At the r2SCAN+rVV10 level, XeF2 on clean anatase TiO2(101) (coverage 0.86 per nm², reacted: split into Xe (unbound) and 2 × F (on Ti), 2 Xe-F bonds opened) (remark: not checked against measurements; other products may be lower) shows an E_ads for reactive adsorption from the gas phase (negative if exothermic) of -1.88 eV.

According to r2SCAN, fcc metallic lead (r2SCAN structure) has an areal ballistic conductance for transport normal to the (001) plane of 0.961 ×10¹⁵ S/m², an areal ballistic conductance for transport normal to the (110) plane of 0.870 ×10¹⁵ S/m² and an areal ballistic conductance for transport normal to the (111) plane of 0.918 ×10¹⁵ S/m².

At the PBEsol level, Sn-substituted ZrO2 (monoclinic, P21/c) with a Sn cation fraction of 18.8% (stress-free, one quasi-random Zr26Sn6O64 cell) (remark: not checked against measurements) shows a tr(ε_∞)/3 of 5.24.

According to r2SCAN, an O atom (bonded to 1 In, 1 Ga and 1 Zn; 3.44 Å from the defect) at an O vacancy (charge +2; the missing O was bonded to 1 In, 2 Ga and 1 Zn; nearest metals Ga at 2.1 Å, In at 2.2 Å, Ga at 2.3 Å, Zn at 2.4 Å and Ga at 3.6 Å) in a-InGaZnO4 cooled at a rate of 270 × 10¹² K/s (remark: not checked against measurements; a learned potential made the glass; without the cell's charged background, about 0.2 eV higher per unit of positive charge; with the core hole its sign may differ) has an initial-state O 1s core-level binding energy shift relative to the O average in the defect-free film of 0.22 eV and a defect-induced initial-state shift in the O 1s binding energy of the same atom of 0.42 eV.